Simulation summary

| Crystal | Symmetry | System | Theory | Remark | Mean outward relaxation of the nearest neighbours around the defect [angstrom] | Largest atomic shift in the host crystal [angstrom] |
|---|---|---|---|---|---|---|
| tetragonal Y$_{2}$PtAl intermetallic | P4/mmm | neutral Pt-on-Al antisite, 32-atom supercell | r²SCAN | - | 0.000 | 0.176 |
| tetragonal Au$_{6}$Cu intermetallic | P4/mmm | neutral Au vacancy (10-fold site), 28-atom supercell | r²SCAN | - | -0.144 | 0.629 |
| Sn5HgSe6 | C2/m | neutral Sn vacancy (site 1 of 3), 36-atom cell | r²SCAN | - | 0.151 | 0.382 |
| GaAl6P2As5 | Imm2 | neutral As vacancy (site 1 of 5), 28-atom cell | r²SCAN | - | -0.154 | 0.891 |
| monoclinic La$_{4}$BiAs$_{2}$Se | P2/m | neutral As-on-Se antisite, 32-atom supercell | r²SCAN | - | -0.056 | 0.057 |
| trigonal Pt$_{3}$Pd$_{2}$Zn$_{4}$ intermetallic | P-3m1 | neutral Pd vacancy, 36-atom supercell | r²SCAN | - | -0.042 | 0.117 |
| Ti3Fe8Al | R3m | neutral Ti vacancy (next to 12 Fe and 4 Ti), 36-atom cell | GGA-PBEsol | doubtful | -0.026 | 0.157 |
| hexagonal ruthenium silicide (Ru$_{5}$Si$_{3}$) | P6$_{3}$/mcm | neutral Ru-on-Si antisite, 32-atom supercell | r²SCAN | - | 0.178 | 1.197 |
| HfNi2As2 | P-3m1 | neutral Hf vacancy, 30-atom cell | r²SCAN | - | 0.008 | 0.104 |
| Ba2Cu4GeSb3 | P-4m2 | neutral Sb-on-Cu antisite (site 1 of 3), 30-atom cell | r²SCAN | - | 0.253 | 0.271 |
| cubic barium yttrium oxide (BaY$_{2}$O$_{4}$) | Fd-3m | neutral Ba vacancy, 28-atom supercell | r²SCAN | - | 0.100 | 0.128 |
| tetragonal Ca$_{2}$Zn$_{7}$Ga intermetallic | P-4m2 | neutral Ca vacancy, 30-atom supercell | r²SCAN | - | -0.010 | 0.131 |